First-principles data

We ran r2SCAN+rVV10 on TiMo6Te6 in C2/m and found that its compression modulus is 41 GPa.
When Fe₈Pd₉Pt₉ in No. 83 is calculated with r2SCAN meta-GGA, the compression modulus is 208 GPa.